DFT results

According to ωB97M(2)//PBE0-D3(BJ), the gas-phase reaction Y(Me-amd)3 + H2O → Y(OH)(Me-amd)2 + HMe-amd (Me-amd: N,N'-dimethylacetamidinato) (remark: not checked against measurements) has a reaction enthalpy at 298 K of 18.5 kJ/mol. According to LDA, wurtzite Zn0.67Mg0.33O with Ti on 2.08% of the cation sites and compensating vacancies on 2.08% of the cation sites (stress-free, one quasi-random Zn30Mg16TiO48 cell, single domain) (remark: not checked against measurements) has a piezoelectric constant e33 of 1.51 C/m², a piezoelectric constant e31 of -0.61 C/m², a piezoelectric constant e15 of -0.45 C/m² and a piezoelectric constant e31,f of a clamped film of -1.52 C/m². At the transition-state theory on r2SCAN+rVV10 level, the reaction Si-O + HBr → Si-Br + H-O of one molecule with one Si-O bond in amorphous SiO2 (at one 1.64 Å bond picked for a low transition state, with the attacked Si bonded to 4 O, and the leaving O to 2 Si at an angle of 128° to the bond) (remark: not checked against measurements; a learned potential made the glass; rough, as the saddle's unstable mode wasn't resolved; no tunnelling or back reaction) shows a log10 of the prefactor in s⁻¹ (including the zero-point term, 900 °C) of 11.2. At the RPBE//rev-vdW-DF2 level, the reaction Ir(MeCp)(chd)* → Ir(cyclo[CH2CHCHCHCHCH])(MeCp)* + H* on Ir(111) precovered with 5.6 NH per nm² (1.61 nm² cell, chd: 1,3-cyclohexadiene) (remark: the layer has a lower arrangement that the search missed; the search may have missed a lower arrangement of the layer) shows an energy of the transition state relative to the gas-phase reactant of 1.96 eV. According to ωB97M-V//ωB97X-D3(BJ), the gas-phase dissociative ionization e⁻ + 2-C4F6 → CF3CCCF2 + F⁺ + 2 e⁻ (parent molecule: hexafluoro-2-butyne) has a thermochemical threshold energy at 0 K of 22.33 eV. According to PBEsol on r2SCAN+rVV10 geometries, an m-HfO₂ (1̄11) slab in vacuum (P21/c, 5 cation layers) (6 H₂O adsorbed on each surface per 44 Å² cell) (remark: not checked against measurements) has an energy relative to the bulk monoclinic (P21/c) phase and free H2O at 0 K of -293.4 meV per cation. According to optB88-vdW//rev-vdW-DF2, AlH₂ on Al-terminated Al₃Ti(110) (remark: the same calculation in rev-vdW-DF2 missed its lab check) has a formation energy (against Al(s) and H2(g)) of -0.42 eV. At the PBEsol + Landauer transport level, the asymmetric 33.6° grain boundary (-2 -13 5)/(-3 -3 2) (Σ33) in CsCl-type ScAl (remark: the same calculation in r2SCAN missed its lab check on pure metals' clean boundaries; a lower structure may exist; may depend on the cell's size; a form of nearly equal energy has another resistance) shows a specific resistance of 4.19 fΩ m², a mean electron reflection probability of 61.3 % and a Landauer conductance per area of 0.1463 ×10¹⁵ S/m².